Within HSEsol, Cd₆S₂SeTe₃ (Cm, no. 8) ((001) in-plane biaxial strain of +2%) is found to have a calculated band gap of 1.12 eV.

LiScPdGe (P-43m) (-1.5% biaxial strain in the (111) plane, other dimensions held) was studied in r2SCAN, where its calculated band gap equals 0.00 eV.

BeHg₃S₄ (I-42m, no. 121) was studied in B3LYP, where its calculated band gap equals 1.67 eV.

Within LDA, MnIr3 (I4/mmm) (spins parallel) is found to have a calculated band gap of 0.00 eV.

CdAl2SnO6 (P-3m1) (-1% biaxial strain in the (0001) plane) was studied in r2SCAN+rVV10, where its calculated band gap equals 0.00 eV.

Within LDA, SnS₂ (Fd-3m, no. 227) (at p = 2 GPa) is found to have a calculated band gap of 0.99 eV. In the lab, SnS2 (hexagonal, P-3m1) at ambient pressure shows a band gap of 2.3 eV.

C₇H₁₂Cl₆N₆O₆ (C2, no. 5) was studied in HSE06+D3(BJ), where its calculated band gap equals 5.62 eV.

MgHg2Be2Se5 (I-4m2) was studied in TASK, where its calculated band gap equals 1.86 eV.

Cu3TaS3Te (R3m) (-1% uniaxial strain along [1-100]) was studied in PBEsol, where its calculated band gap equals 1.49 eV.

Within revPBE0, PS₃F (Pc, no. 7) (+3.6% (100) biaxial strain, out-of-plane dimension fixed) is found to have a calculated band gap of 4.22 eV.

Within r2SCAN, Li₂Al₂SeS₃ (P1, no. 1) is found to have a calculated band gap of 3.83 eV.

Ca₂LuRuO₆ (C2/m, no. 12) was studied in PBEsol+DMFT, where its calculated band gap equals 0.89 eV.

B20 MnSi (+1% (110) biaxial strain, out-of-plane dimension fixed) was studied in PBEsol+DMFT, where its calculated band gap equals 0.00 eV. As measured, unstrained MnSi (P213) has a band gap of 0 eV (a metal, no gap).

Within PBEsol, Al₃As₂Sb (P31m, no. 157) (keeping the Ga₃As₂Sb lattice) is found to have a calculated band gap of 0.85 eV.

C₂₂H₁₂S₄ (P-1, no. 2) was studied in DD-RSH-CAM, where its calculated band gap equals 3.04 eV.

Sc₃BiSeS₅ (P2₁/m, no. 11) was studied in HSE06, where its calculated band gap equals 2.34 eV.